According to DFT-HSE06, a (010) slab of BaAl4S7 [Pmn21] (Ba (out of BaS3) termination above 3 S (out of BaS3) and 2 Al, from the bulk band edges) has a VBM depth below vacuum of 4.90 eV.
According to DFT-r2SCAN, a (110) slab of Ca2PtO4 [Pbam] (Ca termination above O, from the bulk band edges) has a VBM depth below vacuum of 3.10 eV.
At the r2SCAN+rVV10 level, a (10-10) slab of Ca3Mg2Cu2Sb4 [P-3m1] (a half layer of Ca termination above MgCuSb2, from the bulk band edges) shows a VBM depth below vacuum of 2.42 eV.
At the DFT-HSE06 level, a (11-20) slab of copper(II) hydrogen phosphate [R-3] (O termination above PO, O and H, from the bulk band edges) shows a VBM depth below vacuum of 11.08 eV.
At the DFT-r2SCAN level, the (011) surface of Ba2P2O7 [Pnma] (ending in half a plane of Ba over O, from the bulk band edges) shows a VBM depth below vacuum of 5.19 eV.
At the DFT-r2SCAN level, a (100) slab of monoclinic wolframite-type copper(II) tungstate (a half layer of Cu termination above O, from the bulk band edges) shows a VBM depth below vacuum of 6.52 eV.
At the DFT-HSE06 level, a (10-1) slab of C16H15CdClN2O2S [P-1] (H termination above H (out of CH2), S, C, a half layer of C, H, CH (out of CH2), CH and C, from the bulk band edges) shows a VBM depth below vacuum of 6.01 eV.
At the r2SCAN+rVV10 level, a (0001) slab of HgP2 [P63/mmc] (a half layer of Hg termination above P, from the bulk band edges) shows a VBM depth below vacuum of 5.03 eV.
At the DFT-HSE06 level, a (010) slab of Zn3Mo2O9 [P21/m] (a half layer of Zn termination above 2 O, from the bulk band edges) shows a VBM depth below vacuum of 7.97 eV.
According to DFT-r2SCAN, a (11-1) slab of SbO(PO4) [C2/c] (a half layer of Sb termination above O, from the bulk band edges) has a VBM depth below vacuum of 7.72 eV.
According to DFT-HSE06, a (100) slab of ordered Mg0.2Hg0.8Te [I-4m2] (MgHg4Te5 termination above MgHg4Te5, from the bulk band edges) has a VBM depth below vacuum of 5.40 eV.
At the DFT-HSE06 level, a (10-10) slab of ferroelectric barium monoaluminate (O termination above 2 Al, from the bulk band edges) shows a VBM depth below vacuum of 7.69 eV.
According to DFT-HSE06, the (102) surface of C7H6CuMo2N4O7 [P-1] (ending in O over O and OH, from the bulk band edges) has a VBM depth below vacuum of 7.60 eV.
According to DFT-HSE06, a (001) slab of AgBi2F12 [P-1] (F termination above F and BiF, from the bulk band edges) has a VBM depth below vacuum of 11.06 eV.
According to DFT-r2SCAN, a (01-12) slab of K2SrNb6Cl18 [R-3] (K termination above 2 Cl, from the bulk band edges) has a VBM depth below vacuum of 4.81 eV.
At the DFT-r2SCAN level, a (010) slab of AgMoO2(PO4) [P21/c] (Ag termination above O and AgO, from the bulk band edges) shows a VBM depth below vacuum of 7.15 eV.
According to DFT-HSE06, a (02-21) slab of Ba3SrIrO6 [R-3c] (O termination above O, BaSrO (out of BaSrO2) and O, from the bulk band edges) has a VBM depth below vacuum of 3.67 eV.
According to r2SCAN+rVV10, the (130) surface of CsDyZnSe3 [Cmcm] (ending in Zn over Cs, from the bulk band edges) (remark: 4f levels left out) has a VBM depth below vacuum of 4.96 eV.
At the DFT-r2SCAN level, a (100) slab of K2(OH)Br [P21/m] (H termination above Br, from the bulk band edges) shows a VBM depth below vacuum of 5.51 eV.
According to r2SCAN+rVV10, a (10-1) slab of C10H12FeN6O2PdS4 [P-1] (N (out of CHN) termination above a half layer of H, a half layer of C, H, C, H (out of CHN), HS and O, from the bulk band edges) has a VBM depth below vacuum of 4.84 eV.
At the r2SCAN+rVV10 level, a (100) slab of CuHg2AlTe4 [Pmn21] (CuAlTe2 termination above Hg2Te2, from the bulk band edges) shows a VBM depth below vacuum of 4.87 eV.
According to r2SCAN+rVV10, a (110) slab of Ag3InAl2Se6 [I-4] (Se termination above Ag3Al3Se4, from the bulk band edges) has a VBM depth below vacuum of 5.92 eV.
At the r2SCAN+U level, the (100) surface of MnGa2O4 [Fd-3m] (ending in half a plane of Mn over 2 O, from the bulk band edges) shows a VBM depth below vacuum of 5.44 eV.
According to DFT-HSE06, a (001) slab of Ca2V2O7(O2) [C2/c] (O termination above O, from the bulk band edges) has a VBM depth below vacuum of 8.42 eV.